First-principles data

N₂ScY(110) slab (#123), 7.0 Å slab
functional: SevenNet-0+D3(BJ) (machine-learned potential)
γ_surf: 1.4 J/m²

IrRh₅(100) slab (#12), 6.6 Å slab
functional: RPBE
remark: doubtful: it includes the strain energy of another functional's geometry
γ_surf: 1.9 J/m²

Cd₃MgO₆Zn₂(101̄0) slab (#157), 10.1 Å slab
functional: DFT (LDA)
remark: doubtful: it includes the strain energy of another functional's geometry
γ_surf: 1.1 J/m²

Ba2S3 (I41md), (110) surface, 6.5 Å film
functional: DFT-PBEsol
remark: doubtful: it includes the strain energy of another functional's geometry
γ_surf: 0.5 J/m²

LiGaS2 (P3m1), (11-20) surface, 3.8 Å film
functional: DFT (LDA)
remark: doubtful: it includes the strain energy of another functional's geometry
γ_surf: 0.4 J/m²

Ir₃V(111) slab (#221), 4.4 Å slab
functional: DFT-PBEsol
γ_surf: 2.8 J/m²

NbSi₂Ti(100) slab (#71), 5.4 Å slab
functional: PW91
remark: doubtful: it includes the strain energy of another functional's geometry
γ_surf: 1.9 J/m²

AuIn4 (Ccce), (001) surface, 12.8 Å film
functional: DFT-PBEsol
γ_surf: 0.7 J/m²

RhPb2 (I4/mcm), (101) surface, 8.8 Å film
functional: PET-OMat-S (machine-learned potential)
γ_surf: 0.5 J/m²

fluorite-type cobalt disilicide(111) slab, 15.5 Å slab
functional: rVV10
remark: doubtful: it includes the strain energy of another functional's geometry
γ_surf: 1.5 J/m²

NiAl3 (Pnma), (010) surface, 7.3 Å film
functional: MACE-MPA-0 (machine-learned potential)
γ_surf: 1.5 J/m²

MoN₂Ti₃(010) slab (#44), 6.2 Å slab
functional: PET-OMAD-S (machine-learned potential)
γ_surf: 2.0 J/m²